Computed values

C20H12Cl2HgN2 in P2/c by r2SCAN+rVV10 => mean atoms-in-molecules (AIM) charge on N -1.31 e, mean atoms-in-molecules (AIM) charge on H 0.09 e, mean atoms-in-molecules (AIM) charge on Hg 0.89 e, mean atoms-in-molecules (AIM) charge on C 0.09 e, mean atoms-in-molecules (AIM) charge on Cl -0.55 e